Computed values

When an O atom (of a hydroxyl; neighbours Zn at 2.07 Å (which has 4 O), Zn at 2.09 Å (4 O), Zn at 2.20 Å (4 O); H at 0.976 Å; 0.98 Å from the defect) at interstitial H (charge -1; as a hydroxyl; nearest metals Zn at 2.5 Å, Zn at 2.6 Å, Zn at 2.6 Å, In at 2.7 Å and In at 2.7 Å) in In-Zn-O in the amorphous phase (In:Zn at. ratio 1:2) is calculated with r2SCAN (remark: not checked against measurements; a learned potential made the glass; it may ionize in a larger cell; metals trap two of the electrons, and in HSE06 such forms are almost never as stable as charge +1; includes a lasting rearrangement of the glass; without the cell's charged background, about 0.2 eV higher per unit of positive charge; with the core hole its sign may differ), the O 1s BE shift (initial state only) vs. mean O BE of the defect-free film is 0.87 eV and the change in the atom's initial-state O 1s binding energy on introducing the defect is 1.13 eV. When an O atom (neighbours Ga at 1.83 Å (which has 3 O), Ga at 1.87 Å (4 O), In at 2.22 Å (5 O); 2.12 Å from the defect) at an O vacancy holding one H (charge +1; as H on metal; the missing O was bonded to 1 In and 2 Ga; nearest metals Ga at 1.6 Å, Ga at 2.0 Å, In at 2.5 Å, Ga at 3.3 Å and Ga at 3.6 Å) in In-Ga-O in the amorphous phase (In:Ga at. ratio 1:5) is calculated with r2SCAN (remark: not checked against measurements; a learned potential made the glass; without the cell's charged background, about 0.2 eV higher per unit of positive charge; with the core hole its sign may differ), the O 1s BE shift (initial state only) vs. mean O BE of the defect-free film is 0.36 eV and the change in the atom's initial-state O 1s binding energy on introducing the defect is 0.75 eV. When an O atom (bonded to 3 In and 1 Zn; 2.65 Å from the defect) at an O vacancy with one H 4.1 Å away (charge +1; as H on metal; the missing O was bonded to 4 In; the metals nearest to the vacant site are In at 2.2 Å, In at 2.3 Å, In at 2.5 Å, In at 2.7 Å and Zn at 2.9 Å) in amorphous In-Zn oxide (In:Zn = 5:1) is calculated with r2SCAN (remark: not checked against measurements; a learned potential made the glass; without the cell's charged background, about 0.2 eV higher per unit of positive charge; with the core hole its sign may differ), the O 1s BE shift (initial state only) vs. mean O BE of the defect-free film is 0.11 eV and the change in the atom's initial-state O 1s binding energy on introducing the defect is -0.08 eV. We ran r2SCAN on an O atom (bonded to 1 In, 2 Ga and 1 Zn; 2.86 Å from the defect) at interstitial H (charge -1; as a hydroxyl; nearest metals Ga at 2.5 Å, Zn at 2.7 Å, Ga at 2.8 Å, Zn at 2.9 Å and In at 2.9 Å) in amorphous oxide with a metal composition of In:Ga:Zn = 1:3:6 (remark: not checked against measurements; a learned potential made the glass; metals trap two of the electrons, and in HSE06 such forms are almost never as stable as charge +1; includes a lasting rearrangement of the glass; without the cell's charged background, about 0.2 eV higher per unit of positive charge; with the core hole its sign may differ) and found that its O 1s BE shift (initial state only) vs. mean O BE of the defect-free film is 0.27 eV and its change in the atom's initial-state O 1s binding energy on introducing the defect is -0.17 eV. When an O atom (bonded to 1 In and 2 Ga; 2.71 Å from the defect) at an O vacancy holding one H (charge +1; as H on metal; the missing O was bonded to 2 In and 1 Ga; nearest metals Ga at 1.9 Å, In at 1.9 Å, In at 2.5 Å, Ga at 2.9 Å and Zn at 3.0 Å) in amorphous oxide with a metal composition of In:Ga:Zn = 2:3:1 is calculated with r2SCAN (remark: not checked against measurements; a learned potential made the glass; without the cell's charged background, about 0.2 eV higher per unit of positive charge; with the core hole its sign may differ), the O 1s BE shift (initial state only) vs. mean O BE of the defect-free film is 0.79 eV and the change in the atom's initial-state O 1s binding energy on introducing the defect is 0.29 eV. We ran r2SCAN on an O atom (bonded to 3 In and 1 Ga; to 3 In without the defect; 2.69 Å from the defect) at an O vacancy holding one H (charge -1; as H on metal; the missing O was bonded to 3 In and 1 Ga; nearest metals Ga at 1.9 Å, In at 2.4 Å, In at 2.6 Å, In at 2.7 Å and In at 3.1 Å) in amorphous In-Ga oxide (In:Ga = 1:1) (remark: not checked against measurements; a learned potential made the glass; it may ionize in a larger cell; metals trap two of the electrons, and in HSE06 such forms are almost never as stable as charge +1; includes a lasting rearrangement of the glass; without the cell's charged background, about 0.2 eV higher per unit of positive charge; with the core hole its sign may differ) and found that its O 1s BE shift (initial state only) vs. mean O BE of the defect-free film is 0.29 eV and its change in the atom's initial-state O 1s binding energy on introducing the defect is 0.82 eV. We ran r2SCAN on an O atom (bonded to 2 Ga and 2 Zn; 2.93 Å from the defect) at an O vacancy holding two H (charge 0; as two H on metals; the missing O was bonded to 2 Ga and 1 Zn; nearest metals Zn at 1.7 Å, Ga at 2.3 Å, Ga at 2.3 Å, Zn at 3.4 Å and Ga at 3.4 Å) in Ga-Zn-O in the amorphous phase (Ga:Zn at. ratio 1:2) (remark: not checked against measurements; a learned potential made the glass; with the core hole its sign may differ) and found that its O 1s BE shift (initial state only) vs. mean O BE of the defect-free film is 1.07 eV and its change in the atom's initial-state O 1s binding energy on introducing the defect is 0.26 eV. When an O atom (bonded to 4 In; 2.54 Å from the defect) at an O vacancy (charge 0; the missing O was bonded to 2 In and 2 Ga; nearest metals Ga at 1.8 Å, In at 1.9 Å, Ga at 2.4 Å, In at 2.6 Å and Ga at 3.4 Å) in a-InGaZnO₄ at a low density of 5.53 g/cm³ is calculated with r2SCAN (remark: not checked against measurements; a learned potential made the glass; with the core hole its sign may differ), the O 1s BE shift (initial state only) vs. mean O BE of the defect-free film is 0.21 eV and the change in the atom's initial-state O 1s binding energy on introducing the defect is 0.15 eV. When an O atom (bonded to 3 In and 1 Ga; 2.99 Å from the defect) at an O vacancy (charge 0; the missing O was bonded to 4 In; nearest metals In at 1.7 Å, In at 1.9 Å, In at 2.3 Å, In at 2.4 Å and Ga at 3.5 Å) in In-Ga-O in the amorphous phase (In:Ga at. ratio 2:1) is calculated with r2SCAN (remark: not checked against measurements; a learned potential made the glass; it may ionize in a larger cell; with the core hole its sign may differ), the O 1s BE shift (initial state only) vs. mean O BE of the defect-free film is 0.23 eV and the change in the atom's initial-state O 1s binding energy on introducing the defect is -0.03 eV. When an O atom (bonded to 3 Ga; to 3 Ga and 1 Zn without the defect; 3.39 Å from the defect) at interstitial H (charge +1; as a hydroxyl; nearest metals Ga at 2.4 Å, Ga at 2.4 Å, Ga at 2.6 Å, Ga at 2.9 Å and Ga at 2.9 Å) in Ga-Zn-O in the amorphous phase (Ga:Zn at. ratio 2:1) is calculated with r2SCAN (remark: not checked against measurements; a learned potential made the glass; includes a lasting rearrangement of the glass; without the cell's charged background, about 0.2 eV higher per unit of positive charge; with the core hole its sign may differ), the O 1s BE shift (initial state only) vs. mean O BE of the defect-free film is -0.08 eV and the change in the atom's initial-state O 1s binding energy on introducing the defect is -0.20 eV. When an O atom (bonded to 3 Ga; 3.13 Å from the defect) at an O vacancy holding one H (charge -1; as H on metal; the missing O was bonded to 3 Ga; nearest metals Ga at 1.4 Å, Ga at 1.5 Å, Ga at 2.6 Å, Ga at 2.8 Å and Ga at 3.4 Å) in Ga₂O₃ in the amorphous phase is calculated with r2SCAN (remark: not checked against measurements; a learned potential made the glass; the structure isn't a minimum in HSE06; metals trap two of the electrons; without the cell's charged background, about 0.2 eV higher per unit of positive charge; with the core hole its sign may differ), the O 1s BE shift (initial state only) vs. mean O BE of the defect-free film is 0.70 eV and the change in the atom's initial-state O 1s binding energy on introducing the defect is 0.33 eV. When an O atom (of a hydroxyl; neighbours Ga at 1.88 Å (which has 3 O), Ga at 1.96 Å (5 O); H at 0.987 Å; 0.99 Å from the defect) at interstitial H (charge -1; as a hydroxyl; nearest metals Zn at 2.4 Å, Ga at 2.5 Å, Ga at 2.5 Å, Ga at 2.6 Å and Zn at 3.3 Å) in amorphous In-Ga-Zn oxide (In:Ga:Zn = 2:1:3) is calculated with r2SCAN (remark: not checked against measurements; a learned potential made the glass; metals trap two of the electrons, and in HSE06 such forms are almost never as stable as charge +1; includes a lasting rearrangement of the glass; without the cell's charged background, about 0.2 eV higher per unit of positive charge; with the core hole its sign may differ), the O 1s BE shift (initial state only) vs. mean O BE of the defect-free film is -0.05 eV and the change in the atom's initial-state O 1s binding energy on introducing the defect is -0.11 eV. We ran r2SCAN on an O atom (bonded to 1 In and 2 Ga; 2.92 Å from the defect) at an O vacancy holding one H (charge +1; as H on metal; the missing O was bonded to 1 In, 1 Ga and 1 Zn; nearest metals Ga at 1.9 Å, In at 2.2 Å, Zn at 2.2 Å, Ga at 3.4 Å and Ga at 3.6 Å) in amorphous oxide with a metal composition of In:Ga:Zn = 1:4:1 (remark: not checked against measurements; a learned potential made the glass; without the cell's charged background, about 0.2 eV higher per unit of positive charge; with the core hole its sign may differ) and found that its O 1s BE shift (initial state only) vs. mean O BE of the defect-free film is 0.55 eV and its change in the atom's initial-state O 1s binding energy on introducing the defect is 0.36 eV. We ran r2SCAN on an O atom (bonded to 1 In and 3 Zn; 2.76 Å from the defect) at two interstitial H from a split H2 (charge 0; as one H on metal and a hydroxyl; the metals nearest to either H are Zn at 1.6 Å, Zn at 2.4 Å, Zn at 2.5 Å, In at 2.6 Å and In at 2.7 Å) in In-Zn-O in the amorphous phase (In:Zn at. ratio 1:5) (remark: not checked against measurements; a learned potential made the glass; includes a lasting rearrangement of the glass; with the core hole its sign may differ) and found that its O 1s BE shift (initial state only) vs. mean O BE of the defect-free film is -0.28 eV and its change in the atom's initial-state O 1s binding energy on introducing the defect is -0.05 eV. When an O atom (bonded to 2 In, 1 Ga and 1 Zn; 3.11 Å from the defect) at an O vacancy (charge 0; the missing O was bonded to 2 In and 1 Ga; nearest metals Ga at 1.6 Å, In at 1.8 Å, In at 2.5 Å, In at 3.3 Å and In at 3.5 Å) in amorphous oxide with a metal composition of In:Ga:Zn = 4:1:1 is calculated with r2SCAN (remark: not checked against measurements; a learned potential made the glass; with the core hole its sign may differ), the O 1s BE shift (initial state only) vs. mean O BE of the defect-free film is -0.08 eV and the change in the atom's initial-state O 1s binding energy on introducing the defect is -0.15 eV. When an O atom (bonded to 3 Ga; 3.68 Å from the defect) at an O vacancy holding two H (charge +2; as one H on metal and a hydroxyl; the missing O was bonded to 3 Ga; nearest metals Ga at 1.8 Å, Ga at 1.8 Å, Ga at 2.5 Å, Ga at 3.3 Å and Ga at 3.4 Å) in Ga-Zn-O in the amorphous phase (Ga:Zn at. ratio 5:1) is calculated with r2SCAN (remark: not checked against measurements; a learned potential made the glass; without the cell's charged background, about 0.2 eV higher per unit of positive charge; with the core hole its sign may differ), the O 1s BE shift (initial state only) vs. mean O BE of the defect-free film is -0.21 eV and the change in the atom's initial-state O 1s binding energy on introducing the defect is 0.18 eV. When an O atom (bonded to 1 Ga and 2 Zn; 3.73 Å from the defect) at interstitial H (charge +1; as a hydroxyl; nearest metals Ga at 2.5 Å, In at 2.6 Å, Ga at 2.6 Å, In at 2.7 Å and In at 2.8 Å) in amorphous In-Ga-Zn oxide (In:Ga:Zn = 3:2:1) is calculated with r2SCAN (remark: not checked against measurements; a learned potential made the glass; without the cell's charged background, about 0.2 eV higher per unit of positive charge; with the core hole its sign may differ), the O 1s BE shift (initial state only) vs. mean O BE of the defect-free film is -0.21 eV and the change in the atom's initial-state O 1s binding energy on introducing the defect is 0.21 eV. When an O atom (bonded to 1 Ga and 2 Zn; 2.65 Å from the defect) at an O vacancy holding one H (charge +1; as H on metal; the missing O was bonded to 2 In and 2 Zn; nearest metals In at 1.9 Å, Zn at 2.0 Å, Zn at 2.2 Å, In at 3.0 Å and Ga at 3.0 Å) in amorphous oxide with a metal composition of In:Ga:Zn = 1:1:4 is calculated with r2SCAN (remark: not checked against measurements; a learned potential made the glass; without the cell's charged background, about 0.2 eV higher per unit of positive charge; with the core hole its sign may differ), the O 1s BE shift (initial state only) vs. mean O BE of the defect-free film is -0.01 eV and the change in the atom's initial-state O 1s binding energy on introducing the defect is 0.22 eV. When an O atom (bonded to 2 In and 2 Ga; 3.26 Å from the defect) at an O vacancy holding one H (charge +1; as H on metal; the missing O was bonded to 1 In and 2 Ga; nearest metals Ga at 1.7 Å, In at 2.2 Å, Ga at 2.4 Å, In at 3.2 Å and Ga at 3.6 Å) in In-Ga-O in the amorphous phase (In:Ga at. ratio 1:2) is calculated with r2SCAN (remark: not checked against measurements; a learned potential made the glass; without the cell's charged background, about 0.2 eV higher per unit of positive charge; with the core hole its sign may differ), the O 1s BE shift (initial state only) vs. mean O BE of the defect-free film is 0.69 eV and the change in the atom's initial-state O 1s binding energy on introducing the defect is 0.14 eV. We ran r2SCAN on an O atom (bonded to 3 In; 3.67 Å from the defect) at an O vacancy (charge +2; the missing O was bonded to 3 In and 1 Ga; nearest metals Ga at 2.0 Å, In at 2.3 Å, In at 2.7 Å, In at 2.8 Å and In at 3.1 Å) in In-Ga-O in the amorphous phase (In:Ga at. ratio 3:1) (remark: not checked against measurements; a learned potential made the glass; without the cell's charged background, about 0.2 eV higher per unit of positive charge; with the core hole its sign may differ) and found that its O 1s BE shift (initial state only) vs. mean O BE of the defect-free film is 0.11 eV and its change in the atom's initial-state O 1s binding energy on introducing the defect is 0.03 eV. We ran r2SCAN on an O atom (bonded to 1 In, 1 Ga and 2 Zn; 2.51 Å from the defect) at an O vacancy with one H 2.9 Å away (charge -1; as H on metal; the missing O was bonded to 2 Ga and 1 Zn; the metals nearest to the vacant site are In at 2.1 Å, In at 2.1 Å, Zn at 2.2 Å, Zn at 3.3 Å and Ga at 3.4 Å) in amorphous oxide with a metal composition of In:Ga:Zn = 2:1:2 (remark: not checked against measurements; a learned potential made the glass; it may ionize in a larger cell; metals trap two of the electrons, and in HSE06 such forms are almost never as stable as charge +1; includes a lasting rearrangement of the glass; without the cell's charged background, about 0.2 eV higher per unit of positive charge; with the core hole its sign may differ) and found that its O 1s BE shift (initial state only) vs. mean O BE of the defect-free film is 0.22 eV and its change in the atom's initial-state O 1s binding energy on introducing the defect is 0.01 eV. When an O atom (bonded to 3 In; 2.35 Å from the defect) at an O vacancy (charge +2; the missing O was bonded to 4 In; nearest metals In at 2.1 Å, In at 2.3 Å, In at 2.5 Å, In at 2.6 Å and In at 3.3 Å) in In-Zn-O in the amorphous phase (In:Zn at. ratio 2:1) is calculated with r2SCAN (remark: not checked against measurements; a learned potential made the glass; without the cell's charged background, about 0.2 eV higher per unit of positive charge; with the core hole its sign may differ), the O 1s BE shift (initial state only) vs. mean O BE of the defect-free film is -0.19 eV and the change in the atom's initial-state O 1s binding energy on introducing the defect is 0.43 eV.